indium monosulfide (InS), two-dimensional (2D) nanosheet, 2L, parallel, top-layer S over bottom-layer In by HSE06@PBE -> electron affinity 4.43 eV
monoclinic ordered GaP₀.₂₅As₀.₂₅Sb₀.₅ in No. 8 by DFT (PBEsol) -> density of states within about 0.4 eV of the Fermi level 0.055 states/eV per atom